Relaxed structures from a DFT study of interstitial H near the interface of Al2O3 on Al0.25Ga0.75N(0001)

They can include metastable forms and reference structures, such as a clean host or a free molecule. Learned potentials proposed many of the starting structures, and made any amorphous part.

A periodic cell (Al142Ga112H9N150O158, net moment 1 μB), relaxed in HSE06:
571
Lattice="11.037 11.47 0 -11.92 11.47 0 -0.3357 -0.4538 23.5157" pbc="T T T"
N -8.428 12.358 0.018
N 3.047 12.356 0.019
N 5.132 14.649 0.048
N -6.363 14.666 0.013
N 2.523 4 0.121
N -0.533 4.796 0.119
N -3.639 5.493 0.073
N 0.796 10.093 0.068
N -3.175 13.876 0.131
N 2.085 15.469 0.122
N -0.971 16.269 0.118
N -4.081 16.969 0.071
N 0.358 21.563 0.067
N 0.355 1.684 0.207
N 4.706 6.295 0.209
N -4.561 8.586 0.189
N 6.916 8.596 0.19
N -0.083 13.152 0.207
N 8.28 13.868 0.158
N 4.264 17.759 0.21
N 1.73 7.083 0.286
N -1.443 7.847 0.33
N -7.541 9.323 0.257
N 3.942 9.332 0.257
N -2.375 10.929 0.332
N 9.111 10.923 0.331
N -5.399 11.595 0.285
N 6.09 11.635 0.324
N 1.288 18.552 0.286
N -1.883 19.316 0.329
Al -6.731 12.928 0.716
Al 4.728 12.929 0.731
Ga -9.737 13.649 0.726
Ga 1.74 13.649 0.727
Ga -1.439 14.478 0.75
Ga -4.573 15.188 0.671
Ga 6.903 15.188 0.69
Ga -1.005 3.007 0.755
Ga 1.216 5.256 0.807
Ga -1.913 6.002 0.81
Ga -4.944 6.76 0.783
Ga -8.914 10.626 0.761
Ga 2.56 10.626 0.761
Ga -0.532 11.342 0.81
Ga -7.609 15.94 0.765
Ga 3.875 15.934 0.77
Ga 0.778 16.725 0.808
Ga -2.352 17.472 0.81
Ga -5.386 18.236 0.783
Ga -0.967 22.811 0.811
Al 3.481 7.577 0.85
Ga 0.349 8.355 0.855
Ga -2.819 9.098 0.9
Ga 8.662 9.095 0.901
Al -5.822 9.822 0.861
Al 5.659 9.838 0.864
Al -3.663 12.202 0.875
Al 7.838 12.189 0.885
Al 3.038 19.041 0.851
Ga -0.09 19.825 0.855
H -5.022 13.49 1.63
N -0.97 2.971 2.709
N 4.308 4.492 2.727
N -4.963 6.798 2.739
N 6.515 6.805 2.739
N 3.392 7.562 2.738
N -5.826 9.889 2.749
N -8.936 10.667 2.723
N 2.545 10.67 2.724
N -6.769 12.859 2.689
N 4.723 12.865 2.676
N -9.776 13.641 2.703
N 1.706 13.64 2.704
N -1.41 14.441 2.707
N -4.525 15.215 2.708
N 6.949 15.196 2.691
N 3.867 15.961 2.73
N 2.95 19.03 2.739
N 1.233 5.303 2.761
N -1.873 6.013 2.766
N 0.387 8.308 2.797
N -2.76 9.088 2.817
N 8.718 9.092 2.818
N 5.653 9.893 2.751
N -0.534 11.371 2.754
N 10.942 11.372 2.754
N -3.678 12.144 2.772
N 7.794 12.154 2.764
N 0.792 16.773 2.761
N -2.311 17.488 2.766
N -0.054 19.778 2.797
Ga 2.542 3.976 3.345
Ga -7.618 9.366 3.349
Ga 3.862 9.368 3.349
Al -5.425 11.647 3.346
Al 6.054 11.655 3.34
Al -8.497 12.398 3.343
Al 2.995 12.402 3.338
Ga -6.293 14.671 3.333
Ga 5.19 14.665 3.321
Ga 2.102 15.446 3.346
Ga 0.356 1.699 3.356
Ga -0.535 4.747 3.381
Ga -3.653 5.503 3.358
Ga 4.746 6.286 3.353
Al 1.676 7.045 3.376
Ga -1.416 7.805 3.383
Ga -4.531 8.577 3.406
Ga 6.946 8.584 3.407
Ga 0.805 10.116 3.399
Ga -2.314 10.883 3.396
Ga 9.157 10.891 3.394
Ga -0.082 13.168 3.355
Ga -3.186 13.948 3.36
Ga 8.286 13.947 3.355
Ga -0.976 16.218 3.381
Ga -4.09 16.991 3.366
Ga 4.305 17.753 3.354
Al 1.234 18.515 3.377
Ga -1.856 19.28 3.384
Ga 0.36 21.586 3.399
N -5.403 11.647 5.245
N 6.076 11.65 5.242
N 0.308 1.722 5.314
N -2.7 2.476 5.315
N 2.54 3.977 5.299
N -0.555 4.707 5.342
N -3.671 5.544 5.313
N -6.688 6.314 5.312
N 4.791 6.315 5.312
N 1.661 7.035 5.276
N -1.447 7.837 5.335
N -7.643 9.387 5.301
N 3.836 9.388 5.301
N -10.658 10.127 5.346
N 0.822 10.127 5.345
N -2.308 10.837 5.35
N 9.169 10.84 5.348
N -8.523 12.367 5.26
N 2.959 12.368 5.256
N -0.133 13.192 5.314
N -3.14 13.946 5.318
N -6.28 14.685 5.287
N 5.199 14.684 5.281
N 2.099 15.446 5.3
N -0.997 16.177 5.342
N -4.112 17.018 5.319
N 1.219 18.505 5.276
N -1.888 19.309 5.336
N -4.494 8.562 5.358
N 6.985 8.564 5.359
Ga 2.091 2.194 5.947
Al -0.979 2.958 5.947
Ga -4.067 3.733 5.917
Ga 4.314 4.508 5.894
Ga 1.219 5.254 5.95
Ga -1.878 6.026 5.921
Al -4.952 6.805 5.91
Al 6.526 6.809 5.912
Ga -8.053 7.582 5.915
Ga 3.425 7.583 5.915
Ga 0.344 8.327 5.936
Al -2.747 9.084 5.932
Al 8.731 9.087 5.932
Ga -5.851 9.867 5.915
Ga 5.628 9.87 5.914
Al -8.932 10.631 5.926
Al 2.548 10.632 5.924
Ga -3.637 12.149 5.925
Ga 7.841 12.151 5.925
Ga -6.75 12.898 5.902
Ga 4.731 12.9 5.9
Ga 1.652 13.663 5.945
Al -1.418 14.428 5.948
Ga -4.508 15.205 5.918
Ga 3.875 15.976 5.891
Ga -2.317 17.498 5.924
Ga -0.097 19.798 5.938
Ga -0.093 -0.08 5.963
Ga -0.533 11.389 5.963
Ga 0.778 16.723 5.95
N 4.268 4.497 7.834
N -4.946 6.808 7.798
N 6.531 6.809 7.8
N -2.727 9.099 7.829
N 8.752 9.1 7.828
N -8.913 10.608 7.827
N 2.566 10.608 7.825
N 3.827 15.967 7.832
N -0.058 -0.05 7.921
N 2.057 2.229 7.925
N -0.981 2.906 7.858
N -4.042 3.701 7.87
N 1.25 5.227 7.927
N -1.862 6.012 7.863
N -8.047 7.623 7.869
N 3.431 7.624 7.869
N 0.347 8.316 7.886
N -5.895 9.877 7.863
N 5.584 9.878 7.862
N -0.5 11.42 7.921
N -3.637 12.176 7.885
N 7.842 12.177 7.884
N -6.762 12.917 7.853
N 4.717 12.917 7.852
N 1.615 13.699 7.923
N -1.422 14.376 7.859
N -4.484 15.172 7.871
N 0.809 16.697 7.927
N -2.302 17.483 7.865
N -0.094 19.787 7.887
Ga -6.721 6.299 8.414
Ga 4.757 6.3 8.415
Ga -4.518 8.619 8.438
Ga 6.96 8.62 8.438
Ga -6.294 14.707 8.439
Ga 5.184 14.707 8.438
Al 0.329 1.691 8.543
Al -2.731 2.45 8.458
Al 2.571 3.971 8.48
Ga -0.572 4.719 8.504
Ga -3.638 5.524 8.466
Ga 1.678 7.054 8.506
Ga -1.421 7.794 8.504
Al -7.623 9.379 8.468
Al 3.856 9.38 8.467
Ga -10.67 10.096 8.536
Ga 0.809 10.095 8.535
Ga -2.285 10.887 8.499
Ga 9.194 10.888 8.5
Ga -5.42 11.663 8.501
Ga 6.058 11.664 8.501
Ga -8.526 12.393 8.51
Ga 2.953 12.393 8.509
Al -0.112 13.16 8.543
Al -3.172 13.92 8.459
Al 2.13 15.441 8.478
Ga -1.013 16.189 8.505
Ga -4.08 16.995 8.467
Ga 1.237 18.524 8.507
Ga -1.863 19.265 8.505
N -2.701 2.472 10.342
N -6.709 6.279 10.334
N 4.77 6.28 10.335
N -3.143 13.942 10.342
N 2.652 3.981 10.391
N -3.667 5.538 10.415
N -4.539 8.7 10.372
N 6.939 8.701 10.373
N -7.624 9.415 10.365
N 3.854 9.415 10.365
N -2.263 10.885 10.447
N 9.216 10.885 10.447
N -6.316 14.742 10.375
N 5.162 14.741 10.375
N 2.211 15.451 10.39
N -4.109 17.008 10.416
N 0.304 1.683 10.495
N -0.602 4.7 10.475
N 1.695 7.029 10.48
N -1.416 7.761 10.452
N -10.627 10.045 10.502
N 0.851 10.044 10.501
N -5.458 11.678 10.463
N 6.02 11.678 10.463
N -8.552 12.363 10.48
N 2.926 12.363 10.479
N -0.137 13.153 10.495
N -1.044 16.17 10.476
N 1.253 18.499 10.481
N -1.858 19.231 10.452
Ga -4.074 3.717 10.916
Ga 1.234 5.201 10.89
Ga -4.515 15.187 10.916
Ga 0.793 16.671 10.89
Al -1.021 2.934 11.041
Al 4.384 4.563 10.986
Ga -4.974 6.868 10.958
Ga 6.505 6.869 10.959
Ga -7.982 7.598 10.97
Ga 3.497 7.599 10.97
Ga -2.73 9.108 10.999
Ga 8.748 9.109 11
Al -5.884 9.909 10.986
Al 5.594 9.91 10.986
Ga -6.796 12.985 11.026
Ga 4.682 12.985 11.025
Al -1.462 14.404 11.041
Al 3.942 16.032 10.985
Ga 2.085 2.231 11.066
Ga 0.341 8.256 11.144
Al -8.924 10.602 11.11
Al 2.554 10.602 11.109
Ga -3.637 12.16 11.054
Ga 7.841 12.16 11.054
Ga 1.644 13.701 11.065
Ga -0.101 19.726 11.144
Ga -1.94 6.011 11.17
Ga -11.978 11.287 11.182
Ga -0.5 11.287 11.182
Ga -2.381 17.482 11.171
H -3.599 12.19 12.594
H 7.88 12.19 12.594
O 1.156 4.99 12.72
O -4.871 7.35 12.722
O 6.607 7.351 12.723
O -6.144 9.908 12.727
O 5.334 9.909 12.727
O -4.584 14.836 12.749
O 6.895 14.837 12.748
O 0.715 16.46 12.719
O -7.595 7.48 12.771
O 3.884 7.482 12.772
O -2.402 8.959 12.821
O -7.181 13.492 12.845
O 4.298 13.491 12.845
O -7.183 16.231 12.753
O 4.296 16.23 12.751
O -2.843 20.43 12.821
O -1.072 2.977 12.867
O -8.884 10.787 12.906
O 2.593 10.787 12.906
O -1.514 14.447 12.868
O 1.879 2.428 12.989
O -2.471 6.112 13.005
O 0.239 7.874 13.047
O -0.237 10.727 12.989
O 1.438 13.899 12.988
O -2.913 17.583 13.006
O -0.202 19.344 13.047
O -0.679 22.198 12.989
Al -3.313 7.647 13.556
Al -6.227 14.852 13.627
Al 5.252 14.852 13.626
Al -3.755 19.118 13.556
Al -2.721 2.849 13.748
Al 0.512 3.562 13.666
Al -6.149 8.294 13.692
Al 5.329 8.296 13.692
Al -3.163 14.319 13.748
Al 0.071 15.032 13.666
Al 3.999 6.042 13.796
Al 0.838 6.371 13.785
Al -7.31 10.734 13.833
Al 4.167 10.736 13.833
Al 3.557 17.511 13.795
Al 0.397 17.841 13.785
Al -0.897 9.194 13.944
Al -1.338 20.664 13.944
Al -8.592 13.629 13.983
Al 2.886 13.629 13.982
Al -10.335 11.152 14.19
Al 1.143 11.151 14.189
O -0.364 5.356 14.597
O 2.415 6.169 14.646
O -3.222 12.748 14.623
O 8.256 12.748 14.622
O -0.805 16.825 14.596
O 1.973 17.639 14.646
Al -2.144 5.704 14.794
O -4.504 8.561 14.751
O 6.974 8.562 14.752
O -6.369 11.869 14.815
O 5.111 11.869 14.815
O -7.763 14.992 14.848
O 3.715 14.993 14.846
Al -2.585 17.175 14.794
O -6.367 6.779 14.911
O 5.111 6.782 14.912
O -7.227 9.305 14.865
O 4.251 9.307 14.865
O -2.451 3.955 15.049
O -1.881 7.6 14.987
O -8.812 12.153 14.992
O 2.668 12.153 14.991
O -2.893 15.425 15.049
O -2.322 19.071 14.987
O 0.448 0.797 15.068
O 0.752 9.646 15.123
O -1.993 10.194 15.114
O 9.486 10.195 15.114
O 0.006 12.267 15.067
O -5.221 14.379 15.082
O 6.258 14.379 15.082
O 0.31 21.116 15.122
Al -1.745 11.916 15.259
Al 9.733 11.916 15.26
O 0.844 3.351 15.4
Al -4.868 12.552 15.434
Al 6.612 12.553 15.433
O 0.403 14.821 15.399
O -3.952 5.85 15.533
O -4.394 17.321 15.533
Al -3.462 9.539 15.836
Al 8.017 9.541 15.837
Al -4.962 7.238 16.005
Al 6.517 7.24 16.006
Al -3.973 4.137 16.181
Al -4.414 15.608 16.182
Al -0.116 4.741 16.328
Al -0.557 16.21 16.327
Al 2.362 6.345 16.417
O -4.199 11.007 16.403
O 7.28 11.008 16.404
Al -7.398 12.22 16.354
Al 4.081 12.22 16.353
Al 1.92 17.815 16.417
Al 0.554 1.93 16.558
Al -7.445 9.026 16.554
Al 4.034 9.027 16.554
Al 0.113 13.399 16.557
Al -7.563 15.324 16.59
Al 3.915 15.325 16.588
O -8.96 8.098 16.727
O 2.519 8.098 16.727
O -1.163 1.286 16.78
O -1.728 5.689 16.818
Al 0.992 9.104 16.771
O -1.604 12.754 16.78
O -2.169 17.16 16.817
Al 0.55 20.575 16.771
O 0.747 6.139 16.866
Al -1.831 7.469 16.908
O 0.305 17.609 16.866
Al -2.272 18.94 16.908
O -3.488 8.172 16.977
O -5.761 12.799 17.033
O 5.718 12.801 17.033
O -3.929 19.644 16.978
O -8.098 13.729 17.138
O 3.381 13.73 17.136
O -6.166 7.943 17.221
O 5.314 7.947 17.222
O -5.986 15.882 17.232
O 5.493 15.881 17.231
O 3.273 5.109 17.287
O -0.669 8.772 17.3
O -7.522 10.656 17.297
O 3.956 10.658 17.298
O 2.831 16.579 17.287
O -1.111 20.245 17.3
O -0.203 3.412 17.554
O -0.643 14.881 17.553
O -2.984 3.702 17.666
O -3.424 15.173 17.666
Al -4.751 11.749 17.926
Al 6.729 11.751 17.927
Al -1.864 2.384 17.953
O -10.408 12.798 18.002
O 1.071 12.797 18
Al -2.305 13.854 17.951
O -9.914 9.802 18.36
O 1.564 9.801 18.361
Al -2.398 5.243 18.559
O -3.429 12.571 18.644
O 8.05 12.572 18.647
Al -2.837 16.715 18.556
Al -8.659 13.703 18.815
Al 2.822 13.703 18.813
O -1.754 7.112 18.861
Al -6.415 7.582 18.943
Al 5.064 7.587 18.944
O -2.194 18.583 18.859
Al -1.198 9.209 18.973
Al -1.64 20.681 18.973
O -5.575 10.701 19.087
O 5.903 10.705 19.087
Al -10.398 11.383 19.101
Al 1.08 11.383 19.101
Al -6.033 16.021 19.052
Al 5.446 16.014 19.052
O 2.102 3.593 19.216
Al 2.925 5.22 19.244
O -2.795 10.014 19.213
O 8.684 10.017 19.221
Al -7.395 10.566 19.212
Al 4.083 10.569 19.213
O -0.633 10.923 19.181
O 1.663 15.061 19.217
Al 2.483 16.69 19.244
O -1.075 22.395 19.183
Al 0.274 3.365 19.338
O 4.645 5.924 19.299
O -7.741 8.729 19.262
O 3.737 8.732 19.264
Al -0.167 14.835 19.337
O 4.205 17.388 19.301
O 1.681 6.563 19.359
O 1.24 18.033 19.358
O -0.925 2.064 19.482
O -0.839 4.842 19.5
Al 1.94 8.366 19.528
O -8.523 11.991 19.468
O 2.954 11.993 19.471
O -1.368 13.533 19.482
O -7.139 14.671 19.531
O 4.343 14.664 19.533
O -1.276 16.314 19.496
Al 1.499 19.836 19.527
O -3.953 5.115 19.577
Al -2.075 11.859 19.562
Al 9.403 11.863 19.568
O -4.393 16.594 19.57
Al -0.188 6.573 19.695
Al -4.37 9.599 19.726
Al 7.107 9.605 19.73
Al -0.628 18.044 19.693
O -4.993 8.012 19.811
O 6.485 8.018 19.814
O 0.113 8.428 19.958
O -0.328 19.898 19.956
O -10.339 11.121 21.019
O 1.139 11.122 21.019
O 0.54 3.53 21.22
O 3.042 5.037 21.176
O -7.503 10.525 21.189
O 3.978 10.529 21.192
O -5.208 13.489 21.218
O 6.266 13.474 21.23
O 0.1 15 21.22
O 2.598 16.508 21.176
O -9.438 8.585 21.346
O 2.041 8.588 21.348
O -2.639 11.993 21.284
O 8.842 11.997 21.293
O -8.527 13.669 21.419
O 2.958 13.671 21.43
Al -6.704 14.333 21.411
Al 4.776 14.326 21.42
O 5.343 16.149 21.427
O -6.132 16.16 21.418
O -2.551 3.765 21.481
Al -3.897 5.041 21.516
O -0.674 6.287 21.459
O -4.246 9.667 21.496
O 7.229 9.675 21.5
Al -8.742 11.842 21.549
Al 2.736 11.843 21.55
O -2.989 15.246 21.471
Al -4.336 16.519 21.508
O -1.113 17.759 21.457
O -3.469 6.838 21.609
O -6.665 7.555 21.602
O 4.814 7.559 21.603
O -1.463 9.197 21.629
Al 0.467 9.518 21.632
O -3.91 18.315 21.609
O -1.902 20.667 21.628
Al 0.028 20.987 21.631
Al -0.894 4.464 21.716
Al -1.333 15.938 21.715
Al 2.233 3.554 21.75
Al -4.862 7.987 21.758
Al 6.615 7.993 21.759
Al -3.588 13.514 21.758
Al 7.882 13.508 21.778
Al 1.793 15.024 21.752
Al 4.461 5.814 21.856
Al -7.817 8.919 21.905
Al 3.662 8.923 21.905
Al 4.019 17.28 21.858
Al -1.86 7.459 22.018
Al -2.74 10.395 22.029
Al 8.741 10.394 22.027
Al -2.299 18.93 22.018
H 0.012 1.208 22.703
H -0.426 12.675 22.703
H 1.364 6.654 22.783
H -5.709 11.105 22.778
H 5.783 11.161 22.816
H 0.923 18.122 22.783
